Calculated properties

Formula & Space group & Case & Functional & Result \\
\hline
Nb$_3$B$_2$ & No. 127 & - & mBEEF & mean density of states in a window of roughly ±0.4 eV centred on E$_F$ 0.299 states/eV per atom \\
YSc2Zn & P4mm & neutral Zn vacancy, 32-atom cell, from the pure elements & r²SCAN & E$_f$ 1.5 eV \\